Simulation summary

(111)-oriented silicon in which every top surface atom carries one Br atom, etch step (*Si)3SiBr + NH3(g) → (*Si)3Si(NH2) + HBr(g) (NH3 replacing Br), in-plane cell area of 1.15 nm²
functional: HSE06-D3(BJ)//r²SCAN+rVV10
remark: its k-points omit Γ, so the gap may be too wide
calculated E$_g$ of the thin slab before reaction, surface states included: 1.71 eV
highest occupied orbital energy of the initial slab on the absolute vacuum scale: -6.01 eV
vacuum-referenced lowest unoccupied eigenvalue of the slab prior to the step: -4.29 eV
calculated thin-slab band gap including surface states after the reaction step and removal of any gaseous product: 1.71 eV
E$_{HOMO}$ − E$_{vac}$ of the slab (after the step, any gaseous product desorbed): -5.84 eV
vacuum-referenced energy of the slab's lowest unoccupied state after reaction and desorption of any volatile product: -4.13 eV

clean AlN(0001)-2×2 with Al adatoms, neutral As atom on N's site, 1.00 nm² cell
functional: HSE06-D3(BJ)//r²SCAN+rVV10
remark: includes a rearrangement of the surface; its k-points omit Γ, so the gap may be too wide
calculated HOMO–LUMO gap of the slab, surface states included, As in the second layer: 1.50 eV
E$_{HOMO}$ of the slab with As in the second atomic layer, referenced to the vacuum level: -4.33 eV
lowest empty level of the slab with As in the second atomic layer, with respect to the vacuum level: -2.82 eV
calculated gap of the thin slab with its surface states (with As in the fourth atomic layer): 1.72 eV
highest occupied level of the slab (with As in the fourth atomic layer, relative to vacuum): -4.54 eV
lowest unoccupied level of the slab (with As in the fourth atomic layer, relative to vacuum): -2.82 eV

pristine amorphous Al$_2$O$_3$, etch step *Al + *OH + HF(g) → *Al-F + H2O(g) (HF turning OH into H2O; once the site has reacted with 1 HF), at a site with one Al that starts bonded to O at 1.78, O at 1.79, O at 1.86, O at 1.89 and O at 1.89 Å, 1.11 nm² cell
functional: HSE06-D3(BJ)//r²SCAN+rVV10
remark: one patch of a glass that a learned potential made
calculated E$_g$ of the thin slab before reaction, surface states included: 5.47 eV
highest occupied orbital energy of the initial slab on the absolute vacuum scale: -8.33 eV
vacuum-referenced lowest unoccupied eigenvalue of the slab prior to the step: -2.86 eV

OH-terminated SiO$_2$(101) (α-cristobalite, single silanols, 4.9 OH nm⁻²), etch step (*CH2)SiF3 + HF(g) + H2O(g) → *CH3 + H2O(g) + SiF4(g) (HF breaking the last Si-C back bond, with H2O as the proton's relay), in-plane cell area of 1.63 nm²
functional: r²SCAN+rVV10
calculated E$_g$ of the thin slab before reaction, surface states included: 6.72 eV
calculated transition-state bandgap of the thin slab with surface states: 6.51 eV
calculated thin-slab band gap including surface states after the reaction step and removal of any gaseous product: 6.63 eV

β-Si3N4(0001) with 6.0 NH2 and 6.0 NH per nm², reaction N-H* + SiH2Me2 → N-SiHMe2* + H2 (first ligand exchange), 1.50 nm² cell
functional: r²SCAN+rVV10
calculated thin-slab E$_g$ including surface states prior to reaction: 3.70 eV
calculated transition-state bandgap of the thin slab with surface states included: 3.89 eV
calculated thin-slab band gap including surface states after the reaction and removal of any gaseous product: 3.85 eV

amorphous Si$_2$N$_2$O surface with 1.7 NH$_2$/nm², 3.4 OH/nm² and 3.4 NH/nm², etch step (*N)(*O)2SiF + HCl(g) → (*N)(*O)SiClF + *OH (HCl breaking the Si-O back bond), reacting Si with initial Si–F 1.59 Å, Si–O 1.62 and 1.62 Å and Si–N 1.70 Å, 1.62 Å bond cleaved, 1.18 nm² supercell
functional: HSE06-D3(BJ)//r²SCAN+rVV10
remark: its edge-sharing tetrahedra may be unusually reactive; one patch of a glass that a learned potential made; one site of one small amorphous model; the surface is metastable, as it has a lower form
calculated E$_g$ of the thin slab with adsorbed products, surface states included: 5.28 eV

Ge(111), with one H on each top Ge atom, etch step (*Ge)SiHCl2 + H2O(g) → *GeH + SiHCl2(OH)(g) (H2O breaking the last Si-Ge back bond), 1.25 nm² cell
functional: HSE06-D3(BJ)//r²SCAN+rVV10
remark: its k-points omit Γ, so the gap may be too wide
calculated E$_g$ of the thin slab before reaction, surface states included: 1.82 eV
highest occupied orbital energy of the initial slab on the absolute vacuum scale: -5.11 eV
vacuum-referenced lowest unoccupied eigenvalue of the slab prior to the step: -3.29 eV
calculated transition-state bandgap of the thin slab with surface states: 1.80 eV
calculated thin-slab band gap including surface states after the reaction step and removal of any gaseous product: 1.82 eV
E$_{HOMO}$ − E$_{vac}$ of the slab (after the step, any gaseous product desorbed): -4.87 eV

dimerized Si$_{0.5}$Ge$_{0.5}$(100)-(2×1) with all dimer atoms singly capped by hydrogen, etch step (*Ge)(*Si)(*SiH)GeF + HF(g) → (*Ge)(*Si)GeF2 + *SiH2 (HF breaking the Ge-Si dimer bond), initial d(Ge–F) = 1.77 Å, d(Ge–Si) = 2.40 and 2.46 Å, d(Ge–Ge) = 2.44 Å at the reacting Ge, cleaved bond 2.46 Å, cell area 1.22 nm²
functional: HSE06-D3(BJ)//r²SCAN+rVV10
remark: its k-points omit Γ, so the gap may be too wide; one random arrangement of the alloy
calculated E$_g$ of the thin slab before reaction, surface states included: 2.03 eV
highest occupied orbital energy of the initial slab on the absolute vacuum scale: -5.60 eV
vacuum-referenced lowest unoccupied eigenvalue of the slab prior to the step: -3.56 eV
calculated transition-state bandgap of the thin slab with surface states: 1.98 eV
calculated E$_g$ of the thin slab with adsorbed products, surface states included: 2.13 eV

OH-functionalized amorphous InGaZnO$_4$ (6.9 groups/nm²), reaction O-SnCl3* + H2O → O-SnCl2(OH)* + HCl (co-reactant's ligand exchange; following O-H* + SnCl4 → O-SnCl3* + HCl; the grafted Sn is bonded to one O and one OH of the surface), simulation cell of area 1.16 nm²
functional: HSE06-D3(BJ)//r²SCAN+rVV10
remark: one patch of a glass that a learned potential made
calculated thin-slab E$_g$ including surface states prior to reaction: 3.31 eV
top of the slab's occupied states referenced to vacuum before the step: -8.23 eV
lowest unoccupied eigenvalue of the slab prior to the step (E$_{vac}$ = 0): -4.92 eV
calculated thin-slab band gap including surface states after the reaction and removal of any gaseous product: 3.33 eV
energy of the slab's highest occupied state with respect to vacuum after reaction and desorption of any gaseous byproduct: -7.75 eV
E$_{LUMO}$ − E$_{vac}$ of the slab after reaction, with any gaseous byproduct removed: -4.42 eV

AlN(11$\bar{2}$0) (clean surface), neutral Sb atom on N's site, simulation cell of area 1.07 nm²
functional: HSE06-D3(BJ)//r²SCAN+rVV10
remark: includes a rearrangement of the surface; its k-points omit Γ, so the gap may be too wide
calculated gap of the thin slab with its surface states (with Sb in the third atomic layer): 3.15 eV
highest occupied level of the slab (with Sb in the third atomic layer, relative to vacuum): -5.13 eV
lowest unoccupied level of the slab (with Sb in the third atomic layer, relative to vacuum): -1.98 eV
calculated gap of the thin slab with its surface states (with Sb in the fourth atomic layer): 3.17 eV
highest occupied level of the slab (with Sb in the fourth atomic layer, relative to vacuum): -5.00 eV
lowest unoccupied level of the slab (with Sb in the fourth atomic layer, relative to vacuum): -1.82 eV

single-layer MoS$_2$ with 1 of every 16 top-layer S atoms removed, etch step PF3(g) → F (on 2 Mo) + PF2 (near the surface, with no covalent bond to it) (PF3 breaking its P-F bond), in-plane cell area of 1.40 nm²
functional: HSE06-D3(BJ)//r²SCAN+rVV10
remark: its k-points omit Γ, so the gap may be too wide
calculated E$_g$ of the thin slab before reaction, surface states included: 1.68 eV
highest occupied orbital energy of the initial slab on the absolute vacuum scale: -6.28 eV
vacuum-referenced lowest unoccupied eigenvalue of the slab prior to the step: -4.60 eV
calculated transition-state bandgap of the thin slab with surface states: 1.08 eV
calculated E$_g$ of the thin slab with adsorbed products, surface states included: 1.48 eV

hydroxylated monoclinic ZrO2(001), with 7.5 bridging OH per nm², reaction O-Zr(NMe2)3* + H2O → O-Zr(NMe2)2(OH)* + HNMe2 (co-reactant's ligand exchange; following O-H* + Zr(NMe2)4 → O-Zr(NMe2)3* + HNMe2; the grafted Zr is bonded to two O and one OH of the surface), 1.07 nm² cell
functional: HSE06-D3(BJ)//r²SCAN+rVV10
calculated thin-slab E$_g$ including surface states prior to reaction: 3.47 eV
top of the slab's occupied states referenced to vacuum before the step: -5.38 eV
lowest unoccupied eigenvalue of the slab prior to the step (E$_{vac}$ = 0): -1.92 eV
calculated transition-state bandgap of the thin slab with surface states included: 4.06 eV
calculated thin-slab band gap including surface states after the reaction and removal of any gaseous product: 4.17 eV
energy of the slab's highest occupied state with respect to vacuum after reaction and desorption of any gaseous byproduct: -5.89 eV